1. tetragonal Ni8Sb in I4/mmm: r²SCAN maximum ρλ over the transport axes 8.89 ×10⁻¹⁶ Ω m², current spin polarisation P 34 %
2. monoclinic PmS6Tb3 in P21/m: r²SCAN n-type DOS effective mass 0.88 m0, effective conduction band density of states (300 K) 2.1e+19 cm^-3, splitting between the lowest and second-lowest conduction bands 0.58 eV, hole mass 0.75 m0, mdh* 1.0 m0, VB effective density of states at 300 K 2.6e+19 cm^-3
3. monoclinic Ge2HfNbNi in C2/m: r²SCAN E_f -0.61 eV per atom
4. Ba2Mg4ZnIn3 in P-4m2: r²SCAN theoretical bandgap 0.00 eV
5. Li2Mn2OF6 in P-1: r²SCAN+U net magnetization 0.79 T
6. monoclinic Ag2Br8NaPt in P2/m: r²SCAN+rVV10 ε2^inter(0.5 eV) 7.6, ε2^inter(0.75 eV) 1.5, ε2^inter(1 eV) 0.90, ε2^inter(1.25 eV) 1.3, ε2^inter(1.5 eV) 1.9, ε2^inter(2 eV) 2.5
7. orthorhombic GaTi2Zn3 in Pmm2: r²SCAN mean Bader charge on titanium atoms 1.17 e, mean Bader charge on zinc atoms -0.54 e, mean Bader charge on gallium atoms -0.72 e
8. rhombohedral Al3H12LiRb2 in R-3m: r²SCAN electric field gradient (EFG) Vzz at rubidium nuclei 0.086 ×10²¹ V/m², (Vxx − Vyy)/Vzz at the Rb site 0.00, magnitude of CQ(Rb) 0.277 MHz, highest nuclear quadrupole resonance frequency of rubidium 0.139 MHz, electric field gradient (EFG) Vzz at lithium nuclei -0.008 ×10²¹ V/m², (Vxx − Vyy)/Vzz at the Li site 0.00